Computed values

With DFT (r2SCAN), we obtain for Nb2TiZn in P4mm, no. 99 a Ti 3d contribution to N(EF) in states per eV per Ti atom of 0.98, a Nb 4d contribution to N(EF) in states per eV per Nb atom of 0.82 and a Zn 3d contribution to N(EF) in states per eV per Zn atom of 0.016.

Calculations on BaGa9Ni2 in P6/mmm, no. 191 with DFT (r2SCAN) yield a Ba 5d contribution to N(EF) in states per eV per Ba atom of 0.35, a Ni 3d contribution to N(EF) in states per eV per Ni atom of 0.44, a Ga 4s contribution to N(EF) in states per eV per Ga atom of 0.13 and a Ga 4p contribution to N(EF) in states per eV per Ga atom of 0.17.

Calculations on Ca4ZnIn2 in R-3m with DFT (r2SCAN) yield a Ca 3d contribution to N(EF) in states per eV per Ca atom of 0.48, a Zn 3d contribution to N(EF) in states per eV per Zn atom of 0.014, an In 5s contribution to N(EF) in states per eV per In atom of 0.006 and an In 5p contribution to N(EF) in states per eV per In atom of 1.53.

Calculations on CoGe2Y in Cmcm, no. 63 with DFT (r2SCAN) yield an Y 4d contribution to N(EF) in states per eV per Y atom of 0.45, a Co 3d contribution to N(EF) in states per eV per Co atom of 0.72, a Ge 4s contribution to N(EF) in states per eV per Ge atom of 0.030 and a Ge 4p contribution to N(EF) in states per eV per Ge atom of 0.20.